Calculated properties

MoPbF6 (space group P312), +1.5% uniaxial strain along [0001] / PBEsol / highest spin magnetic moment among all atomic sites 1.647 μB / energy difference ΔE with respect to the unstrained lattice 0.377 meV per atom / uniaxial tensile stress (negative in compression) 0.418 GPa
Al6MnSi2 (space group P-62m) / MACE-MPA-0 (machine-learned potential) / bulk modulus B 86 GPa